Computed values

With RPBE//r2SCAN+rVV10, we obtain for the etch reaction NiF2(s) + CH3OH(g) → NiF(OCH3)(g) + HF(g) of NiF$_{2}$ in its bulk form (space group P42/mnm) (remark: only r2SCAN+rVV10 has a lab check's verdict) an energy of the overall reaction per atom removed of 1.49 eV.
Calculations on the reaction Sc* + 3 F* + 2 CH3SH(g) → Sc vacancy + ScF(SCH3)2(g) + 2 HF(g) at a top Sc atom (originally bonded to 5 F) on fivefold-coordinated site on ScF$_{3}$(100) (1.62 nm² surface cell) with HSE06-D3(BJ)//r2SCAN+rVV10 (remark: r2SCAN+rVV10 missed its lab check on which materials etch; includes a rearrangement of the surface; the vacancy's form may be peculiar to r2SCAN+rVV10) yield an energy of the overall reaction per atom removed of 7.53 eV.
With ωB97M-V//r2SCAN+rVV10, we obtain for the etch reaction CuCl(s) + 2 SMe2(g) → CuCl(SMe2)2(g) of CuCl in its bulk form (space group F-43m) (remark: only r2SCAN+rVV10 has a lab check's verdict) an energy of the overall reaction per atom removed of 0.10 eV.
Calculations on the reaction Zr* + 4 F* + 4 HCl(g) → Zr vacancy + ZrCl4(g) + 4 HF(g) at a top Zr atom (originally bonded to 6 F; already out on the surface, 6.4 Å from its lattice site) on fluorinated m-ZrO$_{2}$($\bar{1}$11), F areal density 18.0 × 10¹⁴ cm⁻² (surface: rebuilt, cell area: 1.33 nm²) with rev-vdW-DF2//r2SCAN+rVV10 (remark: r2SCAN+rVV10 missed its lab check on which materials etch; the surface has many rebuilt forms, and lower ones may exist; the surface is metastable, as it has a lower form) yield an energy of the overall reaction per atom removed of 2.90 eV.
With ωB97M-V//r2SCAN+rVV10, we obtain for the reaction Y* + 3 F* + 3 H2(g) → Y vacancy + YH3(g) + 3 HF(g) at a top Y atom (originally bonded to 3 O and 3 F) on fluorinated (111)-oriented slab of bixbyite Y$_{2}$O$_{3}$ with 3.1 × 10¹⁴ fluorine atoms per cm² (1.94 nm² surface cell) (remark: r2SCAN+rVV10 missed its lab check on which materials etch) an energy of the overall reaction per atom removed of 16.13 eV.
Calculations on the reaction Zr* + 4 F* + 4 SiBr4(g) → Zr vacancy + ZrBr4(g) + 4 SiFBr3(g) at a top Zr atom (originally bonded to 6 F) on ($\bar{1}$11) surface of β-ZrF$_{4}$ (1.80 nm² surface cell) with HSE06-D3(BJ)//r2SCAN+rVV10 (remark: r2SCAN+rVV10 missed its lab check on which materials etch) yield an energy of the overall reaction per atom removed of 1.21 eV.
With rev-vdW-DF2//r2SCAN+rVV10, we obtain for the etch reaction SrF2(s) + CH3COOH(g) → SrF(CH3COO)(g) + HF(g) of SrF$_{2}$ in its bulk form (space group Fm-3m) (remark: only r2SCAN+rVV10 has a lab check's verdict) an energy of the overall reaction per atom removed of 3.88 eV.
Calculations on the etch reaction SnF4(s) + 2 HI(g) → SnF2I2(g) + 2 HF(g) of SnF$_{4}$ in its bulk form (space group I4/mmm) with ωB97M-V//r2SCAN+rVV10 (remark: only r2SCAN+rVV10 has a lab check's verdict) yield an energy of the overall reaction per atom removed of 0.56 eV.
Calculations on the reaction Y* + 3 F* + 3 Sn(acac)2(g) → Y(acac)3(g) + 3 SnF(acac)(g) at the added Y atom (originally bonded to 6 F) on YF$_{3}$(010) plus one YF$_{3}$ unit (1.66 nm² surface cell) with HSE06-D3(BJ)//r2SCAN+rVV10 (remark: r2SCAN+rVV10 missed its lab check on which materials etch) yield an energy of the overall reaction per atom removed of 1.19 eV.
With RPBE//r2SCAN+rVV10, we obtain for the reaction La* + 3 HCl(g) + 2 pyridine(g) → La vacancy holding 3 H + LaCl3(py)2(g) (py = pyridine) at a top La atom (originally bonded to 6 O) on pristine hexagonal La$_{2}$O$_{3}$(0001) (1.20 nm² surface cell) (remark: not checked against measurements) an energy of the overall reaction per atom removed of -3.41 eV.
With rev-vdW-DF2//r2SCAN+rVV10, we obtain for the reaction Al* + 3 F* + HI(g) → Al vacancy + AlF2I(g) + HF(g) at a top Al atom (originally bonded to 6 F) on α-AlF$_{3}$(01$\bar{1}$2), six-coordinated site (1.92 nm² surface cell) (remark: r2SCAN+rVV10 missed its lab check on which materials etch) an energy of the overall reaction per atom removed of 5.16 eV.
Calculations on the reaction Cu* + Br* + TMEDA(g) → Cu vacancy + CuBr(TMEDA)(g) (TMEDA = tetramethylethylenediamine) at a top Cu atom (originally bonded to 3 Br) on (110) CuBr (1.78 nm² surface cell) with ωB97M-V//r2SCAN+rVV10 (remark: not checked against measurements; the whole slab distorted, so it may not be the real surface) yield an energy of the overall reaction per atom removed of 0.80 eV.
Calculations on the reaction Sn* + 4 F* + 3 CH3SH(g) → Sn vacancy + SnF(SCH3)3(g) + 3 HF(g) at a top Sn atom (originally bonded to 5 O and 1 F) on fluorinated rutile SnO2(110), with 9.3 F per nm² (1.29 nm² cell) with RPBE//r2SCAN+rVV10 (remark: r2SCAN+rVV10 missed its lab check on which materials etch; sensitive to the slab's thickness) yield an energy of the overall reaction per atom removed of 2.24 eV.
With r2SCAN+rVV10, we obtain for the reaction Ba* + 2 F* + CH3OH(g) → Ba vacancy + BaF(OCH3)(g) + HF(g) at a top Ba atom (originally bonded to 7 F) on BaF2(111) (1.48 nm² cell) (remark: this method missed its lab check on which materials etch) an energy of the overall reaction per atom removed of 6.75 eV.
With ωB97M-V//r2SCAN+rVV10, we obtain for the reaction In* + 3 F* + 3 Htfac(g) → In vacancy + In(tfac)3(g) + 3 HF(g) (tfac = trifluoroacetylacetonate) at a top In atom (originally bonded to 6 F) on (01$\bar{1}$2) InF$_{3}$ (1.17 nm² surface cell) (remark: r2SCAN+rVV10 missed its lab check on which materials etch) an energy of the overall reaction per atom removed of 2.93 eV.
Calculations on the reaction Cu* + 2 Cl* + 2 CNCH3(g) → Cu vacancy + CuCl2(CNCH3)2(g) at a top Cu atom (originally bonded to 4 Cl) on (001) CuCl$_{2}$ (1.67 nm² surface cell) with HSE06-D3(BJ)//r2SCAN+rVV10 (remark: not checked against measurements; a lower magnetic state may exist; its electronic state is in doubt) yield an energy of the overall reaction per atom removed of 1.67 eV.